| Crystal | Space group | System | Functional | Result | measured |
|---|---|---|---|---|---|
| Ag1 I1 Se3 | #53 | - | TPSSh | theoretical largest energy gap near the Fermi level 2.326 eV; theoretical occupied-unoccupied gap 2.326 eV | - |
| Li5CuO4 | C2/m | neutral Li vacancy (site 2 of 3), 40-atom cell | vdW-DF-cx | theoretical largest energy gap near the Fermi level 1.000 eV; theoretical occupied-unoccupied gap 0.000 eV | - |
| CuGeLa<sub>3</sub>S<sub>7</sub> | P6<sub>3</sub> | substitutional Cl on the S site (Cl<sub>S</sub>) (site 2 of 3), 1 in 14 | r²SCAN | theoretical largest energy gap near the Fermi level 1.732 eV; theoretical occupied-unoccupied gap 0.000 eV | undoped CuGeLa3S7 (hexagonal, P63): band gap = 2.57 eV (approximate) |
| zinc molybdenum oxide | P2/c | substitutional Fe on the Zn site (Fe<sub>Zn</sub>), 1 in 4 | HISS | theoretical largest energy gap near the Fermi level 2.671 eV; theoretical occupied-unoccupied gap 2.671 eV; total magnetic moment per cell 4 μ_B; highest spin magnetic moment among all atomic sites 3.594 μ_B | undoped ZnMoO4 (wolframite, P2/c): band gap = 3.22 eV |